| Formula | Case | Theory | Remark | Mass-weighted displacement ΔQ between the charge states (+3/+2) [amu^½ Å] | Largest displacement of an atom between the charge states (+3/+2) [Å] |
|---|---|---|---|---|---|
| 4H-SiC | substitutional Mg on the Si site next to a Si-on-C antisite defect, on the quasi-cubic site of C and the quasi-cubic site of Si, net spin 1 μB at charge +3 and 2 μB at charge +2 | HISS | it has rearranged away from the named sites; one charge is never the lowest (negative U) | 4.66 | 0.83 |